Computed values

- HfO2 (No. 29), carbon–carbon defect pair (CO–CO), charge +1, spin 1/2, on the O site with 4 Hf at a mean 2.18 Å and the O site with 4 Hf at a mean 2.18 Å, about C1 symmetry, nucleus: O with 3 Hf at 2.05 to 2.12 Å, 2.7 Å from the atom with the most spin: r2SCAN on HSE06 geometries (remark: the electron may be partly the host's own; in a test radical the isotropic part was over 25% off the all-electron value) ¹⁷O hyperfine coupling (Axx + Ayy + Azz)/3 -10.7 MHz, anisotropic ¹⁷O hyperfine coupling constant b (A∥ = a + 2b) -4.14 MHz
- sapphire (Al2O3), gallium–magnesium defect pair (GaAl–MgAl), charge +2, spin 3/2, about C1 symmetry, nucleus: O with 3 Al at 1.90 to 1.99 Å, 2.69 Å from the atom with the most spin, the higher in isotropic coupling's size of 2 such: DD-PBE0 on HSE06 geometries ¹⁷O hyperfine coupling (Axx + Ayy + Azz)/3 -20.6 MHz, anisotropic ¹⁷O hyperfine coupling constant b (A∥ = a + 2b) -42.3 MHz, electric quadrupole interaction constant eQV_zz/h of O-17 -13.4 MHz, Voronoi spin population of the atom 0.840 electrons